First-principles data

| Formula | Symmetry | System | Functional | Remark | Result |
|---|---|---|---|---|---|
| amorphous In-Zn oxide (In:Zn = 1:5) | - | O atom (bonded to 2 In and 2 Zn at 1.95 to 2.25 Å), defect-free, quenched sample 6 | r2SCAN with semicore states | such values missed their lab check; a learned potential made the glass; the sign means little, as η is near 1 | quadrupole coupling C_Q of ¹⁷O -2.17 MHz |
| NiCp(NO) adsorbed on Al-terminated Ni2Al3(10-11) | - | - | optB88-vdW//rev-vdW-DF2 | the same calculation in rev-vdW-DF2 missed its lab check on binding energies; some starts fell apart, so it may be short-lived | harmonic free energy of adsorption at 10 Pa (200 °C) -2.18 eV; harmonic free energy of adsorption at 10 Pa (300 °C) -1.91 eV; harmonic free energy of adsorption at 10 Pa (400 °C) -1.64 eV |
| 2H-aluminum nitride | - | (H$_{\mathrm{i}}$–V$_{\mathrm{Al}}$) defect complex, charge -1, C1 but nearly Cs symmetry, local vibrational mode: the 3rd highest of 3, a bend or wag of H across its bond to N | r²SCAN | - | share of the mode's kinetic energy (on the defect's H) 0.79; share of the mode's kinetic energy (on an N 1.03 Å from the defect's H) 0.14; angle of the motion from the c axis (for the defect's H) 41 degrees |
| F at the (21$\bar{3}$1) twin GB in Ru (hcp) | - | substitutional at Ru site, 3.21 solute atoms/nm² | LAK + Landauer transport | the same calculation in r2SCAN missed its lab check on pure metals' clean boundaries; the solute changed the boundary's structure; may not be converged | specific resistance added to the clean boundary's 0.136 fΩ m²; specific resistance 0.914 fΩ m²; mean electron reflection probability 58.1 %; Landauer conductance per area 0.6356 ×10¹⁵ S/m² |
| SiCl$_{2}$N(CH$_{3}$)$_{2}$* → SiClN(CH$_{3}$)$_{2}$* + Cl* on Si-terminated HfSi(210) (b < c < a) | - | - | rev-vdW-DF2 | not checked against measurements | reaction energy (each species adsorbed separately) -0.37 eV |
| amorphous In-Zn mixed oxide with a molar In-to-Zn ratio of 1:2 | - | O atom (bonded to 4 Zn at 1.90 to 2.12 Å), pristine, quenched model 4 | LAK on r2SCAN geometries | such values missed their lab check; a learned potential made the glass | quadrupole coupling C_Q of ¹⁷O -2.92 MHz |
| structurally distorted (100)-oriented cubic TaN with a bare surface | - | surface N atom (bonded to 5 Ta, and to Si of the adsorbate; 0.6 Å below the adsorbate-free surface's top heavy atom) beside intact adsorbed Si2H6, adsorbed at a surface density of 0.65 × 10¹⁴ per cm² | PBEsol ΔSCF on r2SCAN+rVV10 geometries | its lab check passed, but had no case like this; the thin slab distorts; the surface is metastable, as it has a lower form; the slab is probably too thin, so it may be 0.4 eV off; at best metastable, as a reacted form is lower | core-level N 1s binding energy (from the Fermi level, calibrated to one measured line) 398.12 eV; core-level N 1s binding-energy shift (relative to the substrate's own line) -0.51 eV |
| amorphous In-Ga-Zn oxide (In:Ga:Zn = 2:1:3) | - | O atom (bonded to 1 In and 3 Zn; 2.74 Å from the defect) at an O vacancy holding two H (charge 0; as two H on metals; the missing O was bonded to 3 In and 1 Zn; nearest metals In at 2.0 Å, In at 2.1 Å, Zn at 2.5 Å, In at 2.6 Å and Zn at 3.2 Å) | HSE06 on r2SCAN geometries | such values missed their lab check; a learned potential made the glass | quadrupole coupling C_Q of ¹⁷O -1.11 MHz |
| a bilayer of GaSe-type Ga2SeTe (Se-Ga-Ga-Te from the bottom) on ZrSe2 in AbC AbbA stacking | - | sites lettered from the bottom, anions in capitals, strained to a common lattice | r2SCAN+rVV10 | not checked against measurements | interlayer spacing between the facing atomic planes 3.129 Å; electrostatic potential step (vacuum above minus below) 375.8 mV; interlayer shear mode of rigid layers 15.5 cm-1; interlayer breathing mode of rigid layers 27.1 cm-1; electron transfer from the lower layer to the upper -0.82 ×10¹² cm⁻² |
| zirconium carbide | Fm$\bar{3}$m, no. 225 | W$_{\mathrm{Zr}}$ defect, chemical potentials bounded by the elemental phases or spontaneous vacancy formation, competing compounds not considered | PBEsol on r2SCAN geometries | not checked against measurements | solution energy (Zr-rich, W from bulk W) 0.67 eV; solution energy (C-rich, W from bulk W) -0.30 eV |
| HfO$_{2}$/GaAs(110) interface with a nearby arsenic vacancy | - | depth 0.9 Å into GaAs from interface 1 (top GaAs(110)/HfO$_{2}$ interface), bonded to 3 Ga and 1 Hf | HISS | one site in one model; a metastable level in HSE06; the same calculation in HSE06 missed its lab check | transition level above valence band of GaAs (+3/+2) 0.47 eV |
| Ru$_{48}$Al$_{12}$N$_{40}$ with an amorphous structure | - | generated by melt quenching | PBEsol | some light atoms bonded to each other; not fully relaxed; a learned potential made the glass | typical distance from Al to the nearest Al 3.03 Å; typical distance from Al to the nearest N 1.87 Å; typical distance from Al to the nearest Ru 2.65 Å; typical distance from N to the nearest N 2.72 Å; typical distance from N to the nearest Ru 1.95 Å; typical distance from Ru to the nearest Ru 2.59 Å |
| Si-N cleavage reaction in silicon nitride wet etching by aqueous HF$_{2}$⁻ (model cluster Si(NH$_{2}$)$_{2}$(OH)-NHSiH$_{3}$) | - | 1 M etchant, 2 more waters treated explicitly, associative channel | DLPNO-CCSD(T)/CBS//B3LYP-D4 plus ωB97M-V/SMD solvation | this method missed its lab check; the change with temperature is unreliable; probably overstates the barrier, as another protonated group would leave first; ωB97M-V's Si-N barriers are far below those from measured etch rates | log10 of the Eyring rate per bond in s⁻¹ (80 °C, 1 mol/L of etchant) 2.1 |
| MFM capacitor at V = 0 (film: Pca21 HfO$_{2}$ (001), both electrodes: TiN (111) with Ti termination) | - | 8 cation planes thick, rock-salt TiN strained to fit the film, abrupt single-domain model, polarization counted from cubic fluorite, with 1/2 F added for each outermost cation at its top interface, polarized toward the top interface | LDA on r2SCAN+rVV10 geometries | not checked against measurements; includes any change in the interface's reconstruction | energy change from the stoichiometric interface (relative to F2 at 0 K, uncorrected) -5.15 eV per F added |
| gaseous SnO(OH)2 | - | name: dihydroxooxotin | binary-encounter-Bethe (BEB) theory on G0W0 levels//ωB97X-D3(BJ) | not checked against measurements | total electron-impact ionization cross section at 100 eV 9.26 Å²; total electron-impact ionization cross section at 200 eV 7.70 Å²; total electron-impact ionization cross section at 500 eV 4.70 Å²; total electron-impact ionization cross section at 1000 eV 2.89 Å² |
| (0001)-oriented β-Si$_{3}$N$_{4}$ with 6.0 NH$_{2}$ and 6.0 NH surface species per nm² | - | band of the antisymmetric N-H stretch of weakly hydrogen-bonded NH2 bonded to Si (one mode per cell) at the reacting site after the step N-H* + Hf(NMe2)4 → N-Hf(NMe2)3* + HNMe2, in-plane cell area of 1.5 nm² | rev-vdW-DF2 | the product may have lower forms | mean length of the stretching bonds 1.020 Å |
| lone Bi atom on a substrate-free pristine 1T-ZrS$_{2}$ single layer | - | - | RPBE on r2SCAN+rVV10 geometries | not checked against measurements; may not be converged | barrier to pass through the sheet from its deepest site 3.05 eV |
| MFM capacitor of wurtzite-structure Al$_{0.67}$Sc$_{0.33}$N (0001) on Pt(111) and under Au(111), with the electrodes shorted | - | 8 cation planes thick, ordered alloy with zigzag chains of the rarer cation, fcc Pt and fcc Au strained to fit the film, abrupt single-domain model, polarized toward the top interface | PBEsol on r2SCAN+rVV10 geometries | the same calculation in HSE06 missed its lab check | electron barrier (interface that the polarization points away from) 1.45 eV; electron barrier (interface that the polarization points toward) 1.19 eV; hole barrier (interface that the polarization points away from) 1.24 eV; hole barrier (interface that the polarization points toward) 1.50 eV |
| HZO | Pc, no. 7 | (H$_{\mathrm{i}}$–Mg$_{\mathrm{Hf}}$) defect complex, spin-polarized, total moment 1 μB at charge state -2 and 0 μB at charge state -3 | HISS | one charge is never the lowest (negative U); the pair isn't bound at some charges; one vibration describes it poorly; such values missed their lab check | Huang Rhys factor (charge -2, from the geometry of charge -3) 30; effective phonon energy (charge -2, along the -2/-3 configuration coordinate) 85 meV; effective phonon energy (charge -3, along the -2/-3 configuration coordinate) 45 meV |
| Cr at the Ru(0001)/TiN(111) coincidence interface with Ti-terminated TiN | - | A = 1.01 nm² per solute, coincidence lattice of 16:13 surface meshes, azimuthal rotation 13.9°, TiN strained by 0.3% and 0.3% | RPBE | the same calculation in r2SCAN missed its lab check; an idealized interface, with no sites tried inside the TiN; the conductor would break within itself first | Rice-Wang change in the work of separation per solute atom (negative if embrittling) (solute on the Ru fracture surface) -0.37 eV |
| InN (10$\bar{1}$0) surface, otherwise clean | - | reaction CH3* + H* → CH2* + H2(g) (elimination from an adsorbed fragment; the group's H leaves with the other site's H, and its C atom bonds to that site) at two bonded surface atoms (In-CH3 and N-H), A = 1.61 nm² per surface cell | r2SCAN+rVV10 | not checked against measurements; other bonds change too | activation barrier 3.50 eV; reverse barrier (from an intermediate) 2.18 eV |
| pristine ($\bar{1}$11) facet of m-ZrO$_{2}$ | - | surface Zr atom (bonded to 6 O and H; 1.3 Å below the adsorbate-free surface's top heavy atom) beside intact adsorbed trisilylamine, adsorbed at a surface density of 0.75 × 10¹⁴ per cm² | r2SCAN+rVV10 | at best metastable, as a reacted form is lower | shortest bond length Zr-O 2.10 Å; longest bond length Zr-O 2.18 Å; bond length Zr-H 2.16 Å |
| ($\bar{1}$11)-oriented monoclinic HfO$_{2}$ after surface hydroxylation (2.3 × 10¹⁴ terminal and 2.3 × 10¹⁴ bridging OH groups/cm²) | - | O atom (in C6H15O3Ti; bonded to H and Ti, and to Hf of the surface) of the adsorbed product of the step O-Ti(OiPr)3* + H2O → O-Ti(OH)(OiPr)2* + iPrOH (earlier: Ti(OiPr)4 binds at O-H and loses OiPr as iPrOH), adsorbed at a surface density of 0.76 × 10¹⁴ per cm² | HSE06 ΔSCF on r2SCAN+rVV10 geometries | not checked against measurements; the product may have lower forms | core-level O 1s binding-energy shift (relative to O bonded to 2 H in gaseous H2O) -2.63 eV |
| cubic scandium oxide | Ia$\bar{3}$, no. 206 | K$_{\mathrm{Sc}}$ defect, site 8a, first coordination shell 6 × O, average site–O distance 2.12 Å | r2SCAN with HSE06 band edges + a polaron self-interaction correction | the host's gap may be too narrow | transition level above valence band (-1/-2) 1.38 eV; transition level below conduction band (-1/-2) 4.31 eV |
| Sc-Al compound ScAl | Pm$\bar{3}$m, no. 221 | vacancy-mediated migration of Ge, substitutional on the Al site, paired with V_Al | r²SCAN | not checked against measurements; the whole cell distorts, so it may depend on the cell's size; an upper bound; activation energies built on it missed their lab check | migration barrier (in all three dimensions) 2.81 eV; top of the highest hop in which the guest moves (above the lowest guest-vacancy pair) 2.16 eV |
| gas-phase oxidative addition of HBr to Ru(C$_{6}$H$_{6}$) to form RuH(C$_{6}$H$_{6}$)Br | - | - | ωB97X-D3(BJ) | - | Br-H distance (broken bond, in the product) 2.81 Å; Br-H Mayer bond order (broken bond, in the product) 0.02; Ru-Br distance (new bond in the product) 2.40 Å; Ru-Br Mayer bond order (new bond in the product) 0.92; Ru-H distance (new bond in the product) 1.60 Å; Ru-H Mayer bond order (new bond in the product) 0.92 |
| Ag | Fm-3m | interstitial H at the 1/2⟨110⟩ edge dislocation, Burgers vector 1/2⟨110⟩, line along ⟨112⟩, glide plane (111), one defect per 9.9 Å of line | PBEsol | - | distance from H to its nearest atom (in the bulk) 2.06 Å; Löwdin charge of H (in the bulk) -0.32 e |
| aqueous cleavage of the Si-C bond of Si(OH)2F-CH2SiH3 (a cluster model of SiC or SiCO) by HF with H3O⁺ | - | reactants plus 3 explicit H2O, preformed etchant complex conc. 1 M, associative mechanism, alt. to lowest path found | ωB97M-V/SMD//B3LYP-D4 | this method missed its lab check | Gibbs energy barrier at 25 °C (largest rise from the reactants or any minimum reached first) 152.2 kJ/mol |
| iridium | Fm$\bar{3}$m, no. 225 | (111) cleavage through a layer of substitutional Ga on Ir sites, Γ_Ga = 3.91 nm⁻² (1 per 4 primitive 2D cells), cell charge q = 0, cleaved between atomic planes spaced by 2.22 Å | r2SCAN+rVV10 on r2SCAN geometries | not checked against measurements | change in the rigid work of separation per Ga atom (from the pure crystal's) -0.51 eV; peak traction (in rigid separation, estimated at r2SCAN's peak opening) 41.8 GPa; relative change in the peak traction (from the pure crystal's, estimated at r2SCAN's peak opening) -7.3 % |
| gas-phase ligand exchange Al(CH3)2Cl + Si(CH3)3(N(CH3)2) → Al(N(CH3)2)(CH3)Cl + Si(CH3)4 | - | - | PW6B95-D3(BJ)//ωB97X-D3(BJ) | not checked against measurements | reaction enthalpy at 298 K -37.3 kJ/mol |
| SnSSe-on-ZrS$_{2}$ bilayer, AbC BcA stacked, with the SnSSe layer ordered Se-Sn-S upward | - | stacking listed bottom to top, anions in uppercase, layers strained to a common in-plane lattice constant | LDA | not checked against measurements | valence band maximum relative to the vacuum above -6.285 eV; conduction band minimum relative to the vacuum above -5.915 eV |
| amorphous Ga-Zn oxide (Ga:Zn = 5:1) | - | Ga atom (bonded to 4 O; to 5 O without the defect; 3.32 Å from the defect) at interstitial H (charge -1; as a hydroxyl; nearest metals Zn at 2.5 Å, Ga at 2.5 Å, Zn at 2.6 Å, Ga at 2.8 Å and Ga at 3.0 Å) | LAK on r2SCAN geometries | such values missed their lab check; a learned potential made the glass; metals trap two of the electrons | quadrupole coupling C_Q of ⁷¹Ga 18.3 MHz |